the transition state in the aqueous cleavage of the Ga-N bond of Ga(OH)F(H2O)-NHGa(OH)2(H2O) (a cluster model of GaN) by acid hydrolysis with H3O⁺ (3 further explicit waters, etchant at 1 mol/L, hydrolysis; at this point: Ga-N breaks and H transfer) was studied in ωB97M-V/SMD//B3LYP-D4, where its Ga-N Wiberg bond order (bond to the leaving group) equals 0.12, its intrinsic atomic orbital charge on the central Ga equals 1.42 e and its intrinsic atomic orbital charge on the leaving N equals -0.99 e.